Computed values

fluorine-terminated silicon (111) with one fluorine atom on each outermost silicon atom, Cl atom (in Cl3Zr; bonded to Zr; one of 3 alike) of reacted ZrCl4 (split into Cl3FZr (with F from the slab, on F) and Cl (on Si)), coverage 0.87 per nm²
functional: r2SCAN+rVV10
remark: an idealized termination; other products may be lower
r(Cl-Zr): 2.33 angstrom
vertical offset Δz from the highest non-H atom of the pre-adsorption surface: 2.5 angstrom